| compound | space group | functional | calculated bandgap [eV] |
|---|---|---|---|
| In2SiCl6 | Fm-3m | HSE06 | 2.93 |